MnAuO3 (P21/m) by r2SCAN+U -> nearest neighbours (Mn–O) 1.92 Å, nearest neighbours (Au–O) 1.98 Å
Cr3GaTe8Zn2 (R-3m) by r2SCAN+rVV10 -> nearest neighbours (Zn–Te) 2.63 Å, nearest neighbours (Cr–Te) 2.73 Å, nearest neighbours (Ga–Te) 2.79 Å
KSr2NpO5 (Immm) by r2SCAN -> nearest neighbours (Np–O) 2.12 Å, nearest neighbours (Sr–O) 2.42 Å, nearest neighbours (K–O) 3.12 Å
F11Pt2Rb (Ibam) by r2SCAN -> nearest neighbours (Pt–F) 1.88 Å, nearest neighbours (Rb–F) 2.92 Å
H4S5Sr3 (P-3m1) by r2SCAN+rVV10 -> nearest neighbours (H–S) 1.34 Å, nearest neighbours (Sr–S) 2.96 Å
AlNi2 (C2/m) by r2SCAN -> nearest neighbours (Ni–Al) 2.42 Å, nearest neighbours (Ni–Ni) 2.45 Å
NaTl2Rh3O8 (R3m) by r2SCAN -> nearest neighbours (Rh–O) 2.00 Å, nearest neighbours (Na–O) 2.22 Å, nearest neighbours (Tl–O) 2.24 Å
Sr2MgCu4Zn3 (P-4m2) by r2SCAN -> nearest neighbours (Cu–Zn) 2.47 Å, nearest neighbours (Mg–Cu) 2.63 Å, nearest neighbours (Sr–Cu) 3.25 Å